Li3Tl3HgBr8 in R-3m | r²SCAN+rVV10 shifted to the HSE06 gap | refractive index at long wavelengths: 2.07 | electronic permittivity: 4.30 | refractive index at 589 nm: 2.16 | birefringence at long wavelengths: 0.081 | birefringence at 589 nm: 0.091 | onset of direct absorption at 1 per μm: 3.38 eV